Relaxed structures from a DFT study of ZnEt2 adsorbed on graphite(0001)

They can include metastable forms and reference structures, such as a clean host or a free molecule. Learned potentials proposed many of the starting structures, and made any amorphous part.

A slab (C154H10Zn), relaxed in r2SCAN+rVV10 with the first 100 atoms held:
165
Lattice="12.2736 0 0 -6.1368 10.6293 0 0 0 31" pbc="T T F"
C 0 0 5
C 2.455 0 5
C 4.909 0 5
C 7.364 0 5
C 9.819 0 5
C 0 1.417 5
C 2.455 1.417 5
C 4.909 1.417 5
C 7.364 1.417 5
C 9.819 1.417 5
C -1.227 2.126 5
C 1.227 2.126 5
C 3.682 2.126 5
C 6.137 2.126 5
C 8.591 2.126 5
C -1.227 3.543 5
C 1.227 3.543 5
C 3.682 3.543 5
C 6.137 3.543 5
C 8.591 3.543 5
C -2.455 4.252 5
C 0 4.252 5
C 2.455 4.252 5
C 4.909 4.252 5
C 7.364 4.252 5
C -2.455 5.669 5
C 0 5.669 5
C 2.455 5.669 5
C 4.909 5.669 5
C 7.364 5.669 5
C -3.682 6.378 5
C -1.227 6.378 5
C 1.227 6.378 5
C 3.682 6.378 5
C 6.137 6.378 5
C -3.682 7.795 5
C -1.227 7.795 5
C 1.227 7.795 5
C 3.682 7.795 5
C 6.137 7.795 5
C -4.909 8.503 5
C -2.455 8.503 5
C 0 8.503 5
C 2.455 8.503 5
C 4.909 8.503 5
C -4.909 9.921 5
C -2.455 9.921 5
C 0 9.921 5
C 2.455 9.921 5
C 4.909 9.921 5
C 0 0 8.342
C 2.455 0 8.342
C 4.909 0 8.342
C 7.364 0 8.342
C 9.819 0 8.342
C 1.227 0.709 8.342
C 3.682 0.709 8.342
C 6.137 0.709 8.342
C 8.591 0.709 8.342
C 11.046 0.709 8.342
C -1.227 2.126 8.342
C 1.227 2.126 8.342
C 3.682 2.126 8.342
C 6.137 2.126 8.342
C 8.591 2.126 8.342
C 0 2.834 8.342
C 2.455 2.834 8.342
C 4.909 2.834 8.342
C 7.364 2.834 8.342
C 9.819 2.834 8.342
C -2.455 4.252 8.342
C 0 4.252 8.342
C 2.455 4.252 8.342
C 4.909 4.252 8.342
C 7.364 4.252 8.342
C -1.227 4.96 8.342
C 1.227 4.96 8.342
C 3.682 4.96 8.342
C 6.137 4.96 8.342
C 8.591 4.96 8.342
C -3.682 6.378 8.342
C -1.227 6.378 8.342
C 1.227 6.378 8.342
C 3.682 6.378 8.342
C 6.137 6.378 8.342
C -2.455 7.086 8.342
C 0 7.086 8.342
C 2.455 7.086 8.342
C 4.909 7.086 8.342
C 7.364 7.086 8.342
C -4.909 8.503 8.342
C -2.455 8.503 8.342
C 0 8.503 8.342
C 2.455 8.503 8.342
C 4.909 8.503 8.342
C -3.682 9.212 8.342
C -1.227 9.212 8.342
C 1.227 9.212 8.342
C 3.682 9.212 8.342
C 6.137 9.212 8.342
C 0.113 1.354 11.709
C 2.568 1.354 11.715
C 5.022 1.354 11.721
C 7.477 1.354 11.724
C 9.932 1.354 11.712
C -1.115 2.063 11.712
C 1.34 2.063 11.717
C 3.795 2.063 11.72
C 6.25 2.062 11.725
C 8.705 2.062 11.721
C -1.115 3.48 11.72
C 1.34 3.48 11.723
C 3.795 3.48 11.725
C 6.25 3.48 11.726
C 8.705 3.48 11.723
C -2.342 4.189 11.722
C 0.113 4.189 11.723
C 2.568 4.189 11.725
C 5.022 4.188 11.726
C 7.477 4.188 11.725
C -2.342 5.606 11.722
C 0.113 5.606 11.725
C 2.568 5.606 11.726
C 5.022 5.606 11.725
C 7.477 5.606 11.723
C -3.569 6.314 11.719
C -1.115 6.314 11.722
C 1.34 6.315 11.726
C 3.795 6.314 11.724
C 6.25 6.314 11.722
C -3.569 7.731 11.711
C -1.115 7.732 11.719
C 1.34 7.732 11.725
C 3.795 7.732 11.719
C 6.25 7.732 11.716
C -4.796 8.44 11.709
C -2.342 8.44 11.71
C 0.113 8.44 11.722
C 2.568 8.441 11.721
C 5.022 8.441 11.713
C -4.796 9.857 11.706
C -2.342 9.857 11.709
C 0.113 9.857 11.722
C 2.568 9.858 11.718
C 5.022 9.858 11.706
C -6.024 10.566 11.705
C -3.569 10.566 11.707
C -1.114 10.566 11.717
C 1.34 10.566 11.722
C 3.795 10.566 11.71
H 3.588 0.683 14.337
H 11.063 0.895 14.286
H -3.402 8.884 14.282
H 4.082 9.093 14.334
C 11.223 0.237 15.147
C -3.556 9.54 15.144
Zn -5.371 10.205 15.091
C 4.006 9.777 15.183
H -1.464 10.197 15.155
H 2.996 10.2 15.161
C -2.472 10.624 15.182
H 11.126 0.883 16.027
H -3.461 8.892 16.023
H 3.598 0.6 16.09
H 4.078 9.167 16.087

A slab (C154H10Zn), relaxed in r2SCAN+rVV10 with the first 100 atoms held:
165
Lattice="12.2736 0 0 -6.1368 10.6293 0 0 0 31" pbc="T T F"
C 0 0 5
C 2.455 0 5
C 4.909 0 5
C 7.364 0 5
C 9.819 0 5
C 0 1.417 5
C 2.455 1.417 5
C 4.909 1.417 5
C 7.364 1.417 5
C 9.819 1.417 5
C -1.227 2.126 5
C 1.227 2.126 5
C 3.682 2.126 5
C 6.137 2.126 5
C 8.591 2.126 5
C -1.227 3.543 5
C 1.227 3.543 5
C 3.682 3.543 5
C 6.137 3.543 5
C 8.591 3.543 5
C -2.455 4.252 5
C 0 4.252 5
C 2.455 4.252 5
C 4.909 4.252 5
C 7.364 4.252 5
C -2.455 5.669 5
C 0 5.669 5
C 2.455 5.669 5
C 4.909 5.669 5
C 7.364 5.669 5
C -3.682 6.378 5
C -1.227 6.378 5
C 1.227 6.378 5
C 3.682 6.378 5
C 6.137 6.378 5
C -3.682 7.795 5
C -1.227 7.795 5
C 1.227 7.795 5
C 3.682 7.795 5
C 6.137 7.795 5
C -4.909 8.503 5
C -2.455 8.503 5
C 0 8.503 5
C 2.455 8.503 5
C 4.909 8.503 5
C -4.909 9.921 5
C -2.455 9.921 5
C 0 9.921 5
C 2.455 9.921 5
C 4.909 9.921 5
C 0 0 8.342
C 2.455 0 8.342
C 4.909 0 8.342
C 7.364 0 8.342
C 9.819 0 8.342
C 1.227 0.709 8.342
C 3.682 0.709 8.342
C 6.137 0.709 8.342
C 8.591 0.709 8.342
C 11.046 0.709 8.342
C -1.227 2.126 8.342
C 1.227 2.126 8.342
C 3.682 2.126 8.342
C 6.137 2.126 8.342
C 8.591 2.126 8.342
C 0 2.834 8.342
C 2.455 2.834 8.342
C 4.909 2.834 8.342
C 7.364 2.834 8.342
C 9.819 2.834 8.342
C -2.455 4.252 8.342
C 0 4.252 8.342
C 2.455 4.252 8.342
C 4.909 4.252 8.342
C 7.364 4.252 8.342
C -1.227 4.96 8.342
C 1.227 4.96 8.342
C 3.682 4.96 8.342
C 6.137 4.96 8.342
C 8.591 4.96 8.342
C -3.682 6.378 8.342
C -1.227 6.378 8.342
C 1.227 6.378 8.342
C 3.682 6.378 8.342
C 6.137 6.378 8.342
C -2.455 7.086 8.342
C 0 7.086 8.342
C 2.455 7.086 8.342
C 4.909 7.086 8.342
C 7.364 7.086 8.342
C -4.909 8.503 8.342
C -2.455 8.503 8.342
C 0 8.503 8.342
C 2.455 8.503 8.342
C 4.909 8.503 8.342
C -3.682 9.212 8.342
C -1.227 9.212 8.342
C 1.227 9.212 8.342
C 3.682 9.212 8.342
C 6.137 9.212 8.342
C 0.067 1.378 11.699
C 2.522 1.377 11.711
C 4.977 1.378 11.715
C 7.431 1.378 11.705
C 9.886 1.378 11.692
C -1.161 2.086 11.692
C 1.295 2.086 11.709
C 3.749 2.086 11.717
C 6.204 2.086 11.713
C 8.659 2.086 11.7
C -1.16 3.503 11.702
C 1.294 3.504 11.714
C 3.749 3.503 11.72
C 6.204 3.503 11.717
C 8.659 3.503 11.708
C -2.388 4.212 11.708
C 0.067 4.212 11.711
C 2.522 4.212 11.719
C 4.977 4.212 11.72
C 7.431 4.212 11.715
C -2.388 5.629 11.714
C 0.067 5.629 11.717
C 2.522 5.629 11.72
C 4.977 5.629 11.719
C 7.431 5.629 11.715
C -3.615 6.338 11.713
C -1.161 6.338 11.716
C 1.294 6.338 11.719
C 3.749 6.338 11.719
C 6.204 6.338 11.715
C -3.615 7.755 11.709
C -1.161 7.755 11.716
C 1.294 7.755 11.718
C 3.749 7.755 11.716
C 6.204 7.755 11.707
C -4.842 8.464 11.699
C -2.388 8.464 11.711
C 0.067 8.464 11.716
C 2.522 8.464 11.715
C 4.977 8.463 11.709
C -4.842 9.881 11.693
C -2.388 9.881 11.709
C 0.067 9.881 11.713
C 2.521 9.881 11.708
C 4.977 9.881 11.702
C -6.069 10.589 11.695
C -3.615 10.589 11.701
C -1.161 10.59 11.713
C 1.294 10.59 11.707
C 3.749 10.59 11.701
H 8.595 0.604 14.282
H 10.248 2.59 14.293
H 6.55 9.054 14.425
H -4.52 10.313 14.527
Zn 11.604 0.601 15.016
C -5.399 9.904 15.038
C 8.764 1.254 15.144
C 10.162 1.886 15.127
H 7.971 2.011 15.133
H 8.61 0.641 16.036
H 10.307 2.486 16.033
H -4.225 8.657 16.405
C -5.012 9.417 16.44
H 6.413 8.975 16.966
H -4.64 10.232 17.065

A slab (C154H10Zn), relaxed in r2SCAN+rVV10 with the first 100 atoms held:
165
Lattice="12.2736 0 0 -6.1368 10.6293 0 0 0 31" pbc="T T F"
C 0 0 5
C 2.455 0 5
C 4.909 0 5
C 7.364 0 5
C 9.819 0 5
C 0 1.417 5
C 2.455 1.417 5
C 4.909 1.417 5
C 7.364 1.417 5
C 9.819 1.417 5
C -1.227 2.126 5
C 1.227 2.126 5
C 3.682 2.126 5
C 6.137 2.126 5
C 8.591 2.126 5
C -1.227 3.543 5
C 1.227 3.543 5
C 3.682 3.543 5
C 6.137 3.543 5
C 8.591 3.543 5
C -2.455 4.252 5
C 0 4.252 5
C 2.455 4.252 5
C 4.909 4.252 5
C 7.364 4.252 5
C -2.455 5.669 5
C 0 5.669 5
C 2.455 5.669 5
C 4.909 5.669 5
C 7.364 5.669 5
C -3.682 6.378 5
C -1.227 6.378 5
C 1.227 6.378 5
C 3.682 6.378 5
C 6.137 6.378 5
C -3.682 7.795 5
C -1.227 7.795 5
C 1.227 7.795 5
C 3.682 7.795 5
C 6.137 7.795 5
C -4.909 8.503 5
C -2.455 8.503 5
C 0 8.503 5
C 2.455 8.503 5
C 4.909 8.503 5
C -4.909 9.921 5
C -2.455 9.921 5
C 0 9.921 5
C 2.455 9.921 5
C 4.909 9.921 5
C 0 0 8.342
C 2.455 0 8.342
C 4.909 0 8.342
C 7.364 0 8.342
C 9.819 0 8.342
C 1.227 0.709 8.342
C 3.682 0.709 8.342
C 6.137 0.709 8.342
C 8.591 0.709 8.342
C 11.046 0.709 8.342
C -1.227 2.126 8.342
C 1.227 2.126 8.342
C 3.682 2.126 8.342
C 6.137 2.126 8.342
C 8.591 2.126 8.342
C 0 2.834 8.342
C 2.455 2.834 8.342
C 4.909 2.834 8.342
C 7.364 2.834 8.342
C 9.819 2.834 8.342
C -2.455 4.252 8.342
C 0 4.252 8.342
C 2.455 4.252 8.342
C 4.909 4.252 8.342
C 7.364 4.252 8.342
C -1.227 4.96 8.342
C 1.227 4.96 8.342
C 3.682 4.96 8.342
C 6.137 4.96 8.342
C 8.591 4.96 8.342
C -3.682 6.378 8.342
C -1.227 6.378 8.342
C 1.227 6.378 8.342
C 3.682 6.378 8.342
C 6.137 6.378 8.342
C -2.455 7.086 8.342
C 0 7.086 8.342
C 2.455 7.086 8.342
C 4.909 7.086 8.342
C 7.364 7.086 8.342
C -4.909 8.503 8.342
C -2.455 8.503 8.342
C 0 8.503 8.342
C 2.455 8.503 8.342
C 4.909 8.503 8.342
C -3.682 9.212 8.342
C -1.227 9.212 8.342
C 1.227 9.212 8.342
C 3.682 9.212 8.342
C 6.137 9.212 8.342
C 0.067 1.357 11.702
C 2.523 1.357 11.696
C 4.977 1.358 11.703
C 7.432 1.358 11.713
C 9.886 1.358 11.713
C -1.16 2.067 11.706
C 1.295 2.066 11.697
C 3.75 2.066 11.7
C 6.204 2.066 11.71
C 8.659 2.067 11.714
C -1.159 3.484 11.699
C 1.294 3.484 11.692
C 3.749 3.484 11.705
C 6.204 3.484 11.713
C 8.659 3.484 11.713
C -2.387 4.192 11.708
C 0.067 4.193 11.689
C 2.522 4.193 11.699
C 4.977 4.192 11.712
C 7.432 4.192 11.715
C -2.387 5.61 11.709
C 0.067 5.61 11.694
C 2.522 5.61 11.703
C 4.977 5.61 11.713
C 7.432 5.61 11.714
C -3.614 6.318 11.713
C -1.16 6.318 11.704
C 1.294 6.318 11.7
C 3.749 6.318 11.71
C 6.204 6.318 11.714
C -3.614 7.736 11.71
C -1.16 7.735 11.708
C 1.295 7.735 11.708
C 3.749 7.735 11.712
C 6.204 7.735 11.711
C -4.842 8.444 11.707
C -2.387 8.444 11.708
C 0.067 8.444 11.709
C 2.522 8.444 11.712
C 4.977 8.444 11.711
C -4.842 9.861 11.698
C -2.387 9.861 11.703
C 0.067 9.861 11.71
C 2.522 9.861 11.714
C 4.977 9.861 11.71
C -6.069 10.569 11.702
C -3.614 10.57 11.696
C -1.16 10.57 11.705
C 1.295 10.57 11.713
C 3.75 10.57 11.713
H 1.362 0.096 14.313
H 3.792 0.939 14.289
H 1.219 4.928 14.408
H -0.428 4.358 14.502
Zn 1.168 2.493 15.01
C 0.539 4.322 15.018
C 1.792 0.667 15.143
C 3.315 0.496 15.167
H -2.528 10.071 15.192
H 3.761 0.974 16.043
H 1.357 0.233 16.051
C 0.407 4.931 16.419
H 0.047 5.964 16.381
H 1.362 4.945 16.949
H -0.295 4.371 17.041
